InN (space group F-43m)
functional: AM05
total energy per atom referenced to the wurtzite (B4) structure: 11.91 meV per atom

AlN (aluminium nitride) (space group P$\bar{6}$m2)
functional: RPBE
total energy per atom referenced to the wurtzite (B4) structure: 815.5 meV per atom